Calculated properties

At the hybrid DFT (HSE06) level, AlVO3 in P2_1/m, no. 11 (remark: not the ground state) shows a calculated energy gap of 3.02 eV.

At the DFT (LDA) level, a (100)-oriented film of Mo2V5 (about 9 Å thick ({332} on the underlying cubic axes)) shows a calculated energy gap of 0.00 eV.

According to DFT-PBEsol, Al2NiIr2Zr3Mg in Amm2, no. 38 has a calculated energy gap of 0.00 eV.

At the DD-RSH-CAM level, OsRb2O2F4 in C2/m, no. 12 shows a calculated energy gap of 6.40 eV.

According to DFT-PBEsol, the AlFeCr2 (110) surface in F-43m, no. 216 (8.0 Å film) (remark: doubtful) has a calculated energy gap of 0.00 eV.

According to DFT (LDA), the Sc2Y3 (11-20) surface in R-3m, no. 166 (3.4 Å film) has a calculated energy gap of 0.00 eV.

According to TASK, the CdS (11-20) surface in R3m, no. 160 (8.2 Å film) has a calculated energy gap of 3.21 eV. When bulk CdS (wurtzite, P63mc) is measured, the band gap is 2.45 eV (direct).

At the hybrid DFT (HSE06) level, the (0001) surface of CrPd3Cu3 in P63/m (11.0 Å film) (remark: not the ground state) shows a calculated energy gap of 0.00 eV.